Computed values

With HSE06+D3, we obtain for CaMgAsI (R-3m, #166) a calculated minimum direct energy gap of 3.24 eV and a density ρ of 3.97 g cm⁻³.

With hybrid DFT (HSE06), we obtain for RbK2AsO4 (I-42m, #121) a calculated minimum direct energy gap of 5.26 eV.

Calculations on GaAlGeO5 (C2/c, #15) with hybrid DFT (HSE06) yield a calculated minimum direct energy gap of 4.77 eV and a density ρ of 4.71 g cm⁻³.

Calculations on Cs3LiAuI5 (P1, #1) with hybrid DFT (HSE06) yield a calculated minimum direct energy gap of 3.24 eV and a calculated band gap in the presence of spin-orbit coupling of 3.09 eV.